{"compound": "C10H18Br2N4S2Sn", "space_group": "P-1", "method": "rVV10", "energy of formation [eV/atom]": -0.2}